SrAl2TiO6 (R32, #155) / GGA-PBEsol / ΔE_f -2.91 eV/atom
Ru3Pt2Ni3 (P4mm, #99) / GGA-PBEsol / ΔE_f 0.02 eV/atom
TaSiC2 (P-4m2, #115) / optB88-vdW / ΔE_f 0.10 eV/atom
VMoSe3S (P3m1) / GGA-PBEsol (remark: doubtful: it includes the strain energy of another functional's geometry) / ΔE_f -0.76 eV/atom
ordered Hf0.25Ti0.75Si (P2_1/m, #11), P21/m configuration, 40% heteroatomic pairs / r²SCAN / ΔE_f -0.80 eV/atom
Ti2TaVSi8 (C222, #21) / LAK (remark: doubtful: it includes the strain energy of another functional's geometry) / ΔE_f -0.38 eV/atom
RbAgGeF6 (P3m1) / SevenNet-l3i5 (machine-learned potential) / ΔE_f -2.33 eV/atom
PtPdGeSi (Pm, #6) / PET-OMat-S (machine-learned potential) / ΔE_f -0.53 eV/atom